Within DFT-PBEsol, half-Heusler ZrCoBi (+1.5% uniaxial strain along [110], other dimensions held) is found to have a static dielectric constant of 30.
NbW$_{2}$MoSe$_{8}$ (P$\bar{6}$m2) (-4.5% biaxial strain in the (0001) plane) was studied in DFT-r2SCAN, where its computed band gap equals 0.0 eV.